DFT results

1. AuGe2Zr [P4/mmm], Pd(Au), 1 out of 8: r²SCAN average DOS within approximately ±0.4 eV of the Fermi level 0.417 states/eV per atom